Calculated properties

Compound, Functional, Remark, "Segregation energy, E_seg, with respect to the most stable bulk site in W (negative for attraction) [eV]"
diffusion of Cl along the Σ3 (111) symmetric tilt grain boundary with a [1-10] tilt axis in bcc W, DFT-PBEsol, the same calculation in r2SCAN missed its lab check, -2.16